Computed values

r2SCAN meta-GGA predicts that HfZr3P2 (I4mm) has a phonon resistivity ρ_ph perpendicular to c at T = 300 K of 32.64 μΩ cm, a phonon-limited electrical resistivity ρ_c at 300 K of 58.34 μΩ cm, a λ_e-ph of 0.597 and an electronic mean free path ℓ at 300 K of 4.344 nm.